Calculated properties

compound	symmetry	case	functional	ZPL (e⁻ capture at q = 0) [eV]	E_rel (e⁻ capture at q = 0) [eV]	mean phonon energy ħω for electron capture at q = 0 [meV]	Huang–Rhys factor S (lower bound, electron capture, q = 0)	classical barrier for nonradiative electron capture in the 0 charge state [eV]
Ge2TeSe	R3m	F on Se's site	r2SCAN+rVV10 with HSE06 band edges	0.27	0.18	16	11.3	0.01